With ωB97M-V/SMD//B3LYP-D4, we obtain for the second intermediate in the aqueous cleavage of the Ge-Ge bond of GeH(OH)2-GeH3 (a cluster model of germanium) by NH2O⁻ (3 further explicit waters, etchant at 1 mol/L, associative path; at this point: with the bond broken and a new group on the center) an IAO net charge q(Ge) of the central atom of 1.48 e and an intrinsic atomic orbital (IAO) charge of the departing germanium of -0.39 e.

With r²SCAN+rVV10, we obtain for the etch step SF6(g) → 3 F (each on 1 Ta) + SF3 (near the surface, with no covalent bond to it), where the SF3 is held as a cation (SF6 breaking its S-F bond) on clean θ-phase TaN(0001) surface with tantalum termination (A = 0.89 nm² per surface cell) (remark: the surface is metastable, as it has a lower form) a Bader charge of the reacting Ta at the TS of 0.94 e, a Bader charge of the reacting S at the TS of 3.72 e and a Bader charge of the reacting F at the TS of -0.64 e.

With ωB97M-V/SMD//B3LYP-D4, we obtain for H₃PO₄-assisted hydrolysis of the Si-O bond of Si(CH₂CH₂CF₃)(OH)₂-OSiH₃ in water (cluster model of a low-k film or silane monolayer) (associative alternative to the lowest reaction path identified, at 1 M etchant with 3 more explicit waters) (remark: this method missed its lab check) an effective activation Gibbs energy at 25 °C (maximum rise above the lowest preceding minimum, reactants included) of 103.7 kJ mol⁻¹.

With r²SCAN, we obtain for Si on La's site next to Si on La's site in hexagonal La2O3 (P-3m1) (charge 0, C1 but nearly Cs symmetry, atom: the defect's Si with the shorter distance to its nearest O, with 4 O as neighbours) an Einstein frequency along the stiffest axis (all other atoms fixed) of 650 cm^-1, an Einstein-oscillator wavenumber ν̃_E for one atom vibrating along its second-stiffest axis in an otherwise rigid lattice of 622 cm^-1 and an Einstein-oscillator wavenumber ν̃_E for one atom vibrating along its axis of smallest force constant in an otherwise rigid lattice of 589 cm^-1.

With r²SCAN+rVV10, we obtain for the reaction Co* + 2 F* + CH4(g) → Co vacancy + CoF(CH3)(g) + HF(g) at a top Co atom (originally bonded to 5 F) on CoF2(110) (1.25 nm² cell) (remark: this method missed its lab check on which materials etch) an overall energy of reaction per atom etched of 5.90 eV.

Calculations on V_N near the Si₃N₄/GaN interface on the polar faces of GaN (6.0 Å into the GaN from its (000-1) nitrogen-face interface with Si₃N₄ (interface 2)) with HISS (remark: one site in one model; the same calculation in HSE06 missed its lab check) yield a (+3/+1) charge transition level above the VBM of GaN of 0.72 eV, a (+1/0) charge transition level above the VBM of GaN of 3.59 eV and a (0/-1) charge transition level above the VBM of GaN of 3.69 eV.

With r²SCAN+rVV10 on rescaled r²SCAN geometries, we obtain for the C–vacancy complex in cubic Ag (Fm-3m) (C coordination: 6 Ag, incl. E_f(vacancy), C source: CH₄, H₂ released) (remark: not checked against measurements; a site further from the vacancy may bind it more) a solution energy without ZPE correction of 6.21 eV and a solution energy including r2SCAN zero-point energy of 5.62 eV.

Calculations on dissociation of adsorbed AlI into adsorbed Al and I on Al/Co-terminated CoAl(110) precovered with 5.5 P per nm² (lateral cell area: 0.91 nm²) with rev-vdW-DF2 (remark: this method puts whole depositions too far uphill; the program warned about an electronic state) yield a reaction energy at infinite separation of the adsorbed species of 0.74 eV.

With r²SCAN, we obtain for scandium impurity atoms dissolved in cubic Rh (Fm-3m) (remark: this method missed its lab check on differences between solutes) a Q_vac (equilibrium, from the most stable site) of 3.52 eV.

With LAK on r²SCAN geometries, we obtain for an O atom (of a hydroxyl; neighbours Ga at 1.86 Å (which has 4 O), Ga at 1.95 Å (5 O); H at 1.009 Å; 1.01 Å from the defect) at an O vacancy holding two H (charge +2; as one H on metal and a hydroxyl; the missing O was bonded to 3 Ga; nearest metals Ga at 1.7 Å, Ga at 2.1 Å, Ga at 2.9 Å, Ga at 3.3 Å and Ga at 3.4 Å) in amorphous form of Ga₂O₃ (remark: such values missed their lab check; a learned potential made the glass) a NQCC C_Q for ¹⁷O of 5.24 MHz and a quadrupolar asymmetry of 0.63.

With HSE06 on r²SCAN geometries, we obtain for an O atom (of a hydroxyl; neighbours Ga at 2.03 Å (which has 5 O), Ga at 2.05 Å (6 O), Ga at 2.28 Å (6 O); H at 0.978 Å; 0.98 Å from the defect) at interstitial H (charge +1; as a hydroxyl; nearest metals Ga at 2.4 Å, Ga at 2.5 Å, In at 2.7 Å, Ga at 2.9 Å and Ga at 3.0 Å) in amorphous In-Ga-Zn oxide (In:Ga:Zn = 2:3:1) (remark: such values missed their lab check; a learned potential made the glass; the sign means little, as η is near 1) a NQCC C_Q for ¹⁷O of -6.05 MHz and a quadrupolar asymmetry of 0.93.

With ωB97M-V/SMD//B3LYP-D4 with no outer waters, we obtain for the aqueous conversion of [Sc(C6H5O7)(H2O)4] (distorted pentagonal bipyramidal, singlet, ligand bound by 1 alcohol O and 2 carboxyl O, protonated at carboxyl O) to [Sc(C6H5O7)(H2O)3] (octahedral, singlet, ligand bound by 1 alcohol O and 2 carboxyl O, protonated at carboxyl O) (balanced by liquid water; ligand, in any protonation state: citrate) (remark: not checked against measurements) a standard Gibbs energy change (ΔG°, 25 °C) of 1.1 kJ mol⁻¹.

With HSE06 ΔSCF on r²SCAN+rVV10 geometries, we obtain for a C atom (in C2H6Al; bonded to 3 H and Al; C-Al 1.97 Å) of the adsorbed product of the step AlMe3 → AlMe2* + Me* on bare GaAs(110) (coverage 0.74 per nm²) (remark: not checked against measurements; the product may have lower forms) a C 1s core-level shift (CLS) referenced to C coordinated by 3 H and Al in the free AlMe3 molecule of -1.11 eV.

With HSE06 on r²SCAN geometries, we obtain for S-substituted GaAlAs₂ (P-4m2, 6.25% of the As sublattice, dopant concentration 1.4×10²¹ cm⁻³) (ordered-alloy model without spin-orbit coupling, periodic arrangement of neutral dopant atoms, undoped bulk r2SCAN cell dimensions) (remark: this method missed its lab check) a calculated E_g(doped) − E_g(undoped), taken between host-like band edges of -0.021 eV.

Calculations on an O atom (bonded to 4 Zn; 3.11 Å from the defect) at an O vacancy with one H 3.7 Å away (charge -1; as H on metal; the missing O was bonded to 2 Ga and 1 Zn; the metals nearest to the vacant site are Zn at 1.4 Å, In at 1.9 Å, Zn at 2.3 Å, Ga at 3.0 Å and Zn at 3.3 Å) in amorphous phase of In-Ga-Zn-O with 1:1:2 cation stoichiometry with r²SCAN (remark: such values missed their lab check; a learned potential made the glass; metals trap two of the electrons, and in HSE06 such forms are almost never as stable as charge +1) yield a NQCC C_Q for ¹⁷O of 2.17 MHz and a quadrupolar asymmetry of 0.82.

With RPBE//rev-vdW-DF2, we obtain for Al(C2H5)3 adsorbed on Al/Sc-terminated Al3Sc(111) precovered with 2.5 acac per nm² (2.03 nm² cell, acac: acetylacetonate) (remark: the same calculation in rev-vdW-DF2 missed its lab check on clean surfaces) an adsorption energy ΔE_ads (exothermic negative) of 1.12 eV.

With r²SCAN+rVV10//rev-vdW-DF2, we obtain for the reaction MoCp2Cl2(g) + 4 Zn(C2H5)2(g) → Mo(s) + 2 Zn(C2H5)Cl(g) + 2 Zn(g) + 2 CpH(g) + 6 C2H4(g) + 2 H2(g) (remark: this method missed its lab check, putting depositions too far uphill) an electronic energy of reaction of 6.60 eV, a Gibbs free energy of reaction at 200 °C and 1 bar partial pressure of each gas of -0.07 eV, a Gibbs free energy of reaction at 300 °C and 1 bar partial pressure of each gas of -1.29 eV and a Gibbs free energy of reaction at 400 °C and 1 bar partial pressure of each gas of -2.50 eV.

With HSE, we obtain for interstitial Mo in theta-Al2O3 (C2/m) (in the lowest form on its migration path) (remark: a rival form or path lies close; the supercell may bias an open shell's anisotropy; not checked against measurements) a lowest eigenvalue of the elastic dipole tensor in charge state +2, with the Fermi level at the VBM (positive for lattice expansion) of -1.3 eV, an intermediate principal component of the defect elastic dipole in charge state +2, Fermi energy at the valence-band maximum, positive for a defect that expands the host of 17.5 eV and a highest elastic dipole principal value for the defect with charge +2, Fermi level at the top of the valence band (expansion positive) of 44.7 eV.

Calculations on an unsupported 5-cation-layer Hf₀.₅Zr₀.₅O₂ (111) slab cleaved from the monoclinic P21/c phase (Hf/Zr in alternate layers, double-sided adsorption, 3 HCl per side, cell area 49 Å²) with one-shot HSE06 on r²SCAN+rVV10 orbitals and geometries (remark: not checked against measurements) yield a surface energy per unit area (mean of both faces, relative to the crystal and free HCl at 0 K) of 0.05 J/m² and an E_form from bulk monoclinic P21/c and free molecular HCl at 0 K of 14.0 meV per cation.

Calculations on the reaction Co(iPr-dad)2* → Co(CH3CH(CH3)NCHCNCH(CH3)CH3)(iPr-dad)* + H* on Si-terminated CoSi2(111) precovered with 4.0 CH3 per nm² (1.49 nm² cell, iPr-dad: 1,4-diisopropyl-1,4-diazabutadiene) with RPBE//rev-vdW-DF2 (remark: the layer rearranges into a higher form than its reference, and a lower one may exist; the reactant is unbound in this method, so this means little) yield an activation energy from the adsorbed reactant of 1.42 eV.

With r²SCAN, we obtain for α-In₂Se₃-type monolayer In₂SeTe₂ (Se-In-Te-In-Te, bottom to top) (relative to the fourfold-metal-below polar form and on its lattice, a polar AbBaC stacking) (remark: not checked against measurements; rough, as the gap is nearly or fully closed) an energy relative to the polar form of 1.41 meV per 5-atom cell.

With PBE0-D3(BJ)/SMD//B3LYP-D4, we obtain for the aqueous cleavage of the Ge-O bond of Ge(OH)2F-OSiH3 (a cluster model of SiGe's oxide) by H3PO4 (3 further explicit waters, etchant at 1 mol/L, an alternative to the lowest path found, associative path) (remark: this method missed its lab check) an effective activation Gibbs energy at 25 °C (maximum rise above the lowest preceding minimum, reactants included) of 54.6 kJ mol⁻¹.

Calculations on the Mg_Si–Be_Si center in 4H-SiC (Si(k) and Si(k) sites, total magnetization 0 μ_B (q = -2) and 1 μ_B (q = -3), metastable structure at q = -3) with HISS (remark: the spin is unsure; a lower electronic state was found; the pair isn't bound at some charges; such values missed their lab check) yield a Franck–Condon relaxation energy in charge state -2 after a vertical transition from charge state -3 of 0.53 eV, a mean number of phonons emitted (Huang–Rhys factor) on relaxing in charge state -2 from the charge -3 geometry of 14, an effective harmonic phonon energy of the q = -2 potential energy curve in the -2/-3 configuration coordinate diagram of 34 meV, a Franck–Condon relaxation energy in charge state -3 after a vertical transition from charge state -2 of 1.00 eV, a mean number of phonons emitted (Huang–Rhys factor) on relaxing in charge state -3 from the charge -2 geometry of 18 and an effective harmonic phonon energy of the q = -3 potential energy curve in the -2/-3 configuration coordinate diagram of 53 meV.

Calculations on the reaction Ge-O-H* + TiCl4 → Ge-O-TiCl3* + HCl (next cycle's ligand exchange; following O-H* + GeCl4 → O-GeCl3* + HCl and then O-GeCl3* + H2O → O-GeCl2(OH)* + HCl and then O-GeCl2(OH)* + H2O → O-GeCl(OH)2* + HCl and then O-GeCl(OH)2* + H2O → O-Ge(OH)3* + HCl; the grafted Ge is bonded to one O of the surface) on (101) face of α-cristobalite (SiO₂) bearing 4.9 single silanols (≡Si–OH) per square nanometre (lateral cell size 1.63 nm²) with transition-state theory on rev-vdW-DF2//r²SCAN+rVV10 (remark: r2SCAN+rVV10 missed its lab check on barriers) yield a common logarithm of the rate coefficient in s⁻¹ for reaction from the adsorbed state at T = 300 °C of 8.5 and a common logarithm of the rate coefficient in s⁻¹ for reaction from the adsorbed state at T = 400 °C of 9.2.